Simulation summary

Crystal	Symmetry	System	Theory	Remark	Result
m-ZrO2	-	substitutional Co impurity at the Zr site, charge +2, spin 5/2, about C1 symmetry, nucleus: O with 1 Co at 1.73 Å and 2 Zr at 2.26 Å, 1.73 Å from the atom with the most spin	HSE06	a lower, rearranged state exists; the ground state is unsure	smallest-magnitude principal value of the ¹⁷O hyperfine tensor 1.25 MHz; ¹⁷O HFC principal value Aii (second largest in magnitude) -6.25 MHz; oxygen-17 hyperfine interaction tensor eigenvalue farthest from zero -23.0 MHz; core-polarisation term of the isotropic ¹⁷O HFCC 9.77 MHz
clean Si(001)-2×1, with its top two layers of Ge	-	band of the rock of AsH2 bonded to Ge (one mode per cell) at the reacting site after the step AsH3(g) → AsH2* + H* (at the two atoms of one dimer (bare Ge and bare Ge)), 2.4 nm² cell	PBEsol	not checked against measurements; the product may have lower forms	surface-normal component of the infrared intensity per cell 2.8 km/mol
clean InN(11-20)	-	reaction N2H4(g) → N2H3* + H* (dissociative adsorption; N2H3 goes to the In atom and H to the N atom) at two bonded surface atoms (bare In and bare N), 1.40 nm² cell	ωB97M-V//r2SCAN+rVV10	r2SCAN+rVV10 missed its lab check on barriers; a higher saddle may lie on the way	forward barrier, highest climb from a minimum to a saddle point 1.15 eV; transition state energy with respect to the isolated reactants -0.87 eV; reverse activation energy from an intermediate 0.79 eV
wurtzite AlN	-	substitutional Sc impurity at the Al site neighboring a substitutional Li impurity at the Al site, charge -1, spin 1/2, about Cs symmetry, nucleus: N with 2 Al at 1.85 Å, 1 Sc at 2.05 Å and 1 Li at 2.29 Å, with the most spin	HSE06	-	principal component of A(¹⁴N) with the smallest absolute value -12.4 MHz; principal component of A(¹⁴N) with the second-largest magnitude -12.7 MHz; A(¹⁴N) principal value (largest in magnitude) 86.9 MHz; part of the ¹⁴N hyperfine constant a_iso due to core-electron spin polarization -32.8 MHz
α-cristobalite SiO2(101) with a single-silanol density of 4.9 nm⁻²	-	band of the antisymmetric C-H stretch of CH3 bonded to Si (6 modes per cell) at the reacting site before the step O-SiMe3* + [AlMe2(OiPr)]2 → O-Al2Me3(OiPr)2* + SiMe4 (earlier: SiMe3(NMe2) binds at O-H and loses NMe2 as HNMe2), 1.6 nm² cell	rev-vdW-DF2	such values missed their lab check in r2SCAN+rVV10	intensity-weighted mean harmonic frequency 3010 cm^-1
adsorbate-free Cu(100) surface	-	ordered monolayer of the sulfonic acid C4H10O3S (R-SO3H → RSO3* + ½ H2, R = butyl), 5.26 molecules per nm², 2 per cell	rev-vdW-DF2	this kind of calculation missed its lab check; such tilts were far too large	average tail tilt angle from the surface normal 27 °
beta-Ga2O3	C2/m	O interstitial neighboring a substitutional Zr impurity at the Ga site, charge 0, spin 1/2, on the Ga site with 6 O at a mean 2.00 Å, about C1 symmetry, nucleus: O with 3 Ga at 1.84 to 1.94 Å, 2.19 Å from the atom with the most spin	r2SCAN on HSE06 geometries	this charge is never the stable one	¹⁷O quadrupole coupling constant 4.19 MHz; spin density integrated over the atom's Voronoi cell 0.144 electrons
rock-salt MgO	-	substitutional Sn impurity at the Mg site, net spin 1 μB at charge +1 and 0 μB at charge 0	HSE06	one charge is never the lowest (negative U); such values missed their lab check	Franck–Condon shift dFC in charge state +1, from the geometry of charge state 0 1.35 eV; Huang–Rhys factor in charge state +1, starting from the geometry of charge state 0 18; effective phonon energy at charge +1, +1/0 configuration coordinate 72 meV; Franck–Condon shift dFC in charge state 0, from the geometry of charge state +1 1.36 eV; Huang–Rhys factor in charge state 0, starting from the geometry of charge state +1 17; effective phonon energy at charge 0, +1/0 configuration coordinate 74 meV
monoclinic HfO2	-	substitutional N impurity at the O site neighboring a substitutional In impurity at the Hf site, charge -1, spin 1/2, on the O site with 3 Hf at a mean 2.08 Å, about C1 symmetry, nucleus: In with 1 N at 2.11 Å and 5 O at 2.11 to 2.26 Å, part of the defect, 2.11 Å from the atom with the most spin	DD-PBE0 on HSE06 geometries	this charge is never the stable one; the isotropic part lacks core polarization	isotropic hyperfine coupling constant a_iso for ¹¹⁵In -217 MHz; b(¹¹⁵In) (A∥ = a + 2b) 3.99 MHz
bare Ru(0001) slab	-	C atom (bonded to 3 H and B, and to Ru of the surface; one of 3 alike) of intact adsorbed BMe3, coverage 0.99 per nm²	PBEsol ΔSCF on r2SCAN+rVV10 geometries	not checked against measurements	core-level C 1s binding-energy shift (relative to C bonded to 3 H and B in gaseous BMe3, after adding the adsorbate-free surface's work function) -1.07 eV
gaseous B(NH2)(NHtBu)2	-	name: aminobis(tert-butylamino)borane	binary-encounter-Bethe (BEB) theory on Hartree-Fock orbitals with an ωB97M-V threshold	not checked against measurements	total EI cross section (50 eV) 27.6 Å²; total EI cross section (70 eV) 29.6 Å²; total EI cross section (100 eV) 29.0 Å²; total EI cross section (200 eV) 23.2 Å²; total EI cross section (500 eV) 13.7 Å²; total EI cross section (1000 eV) 8.30 Å²
reaction IrCp(CO)2* + O* → Ir(cyclo[CCHCHCHCH])(CO)2* + OH* on Ir(111) precovered with 7.4 O per nm²	-	1.61 nm² cell	optB88-vdW//rev-vdW-DF2	the same calculation in rev-vdW-DF2 missed its lab check on clean surfaces' barriers; it binds differently on the clean surface; the clean surface's cell may differ in width	coverage-induced shift of the transition-state energy from its clean-surface value, both relative to the gas phase 2.45 eV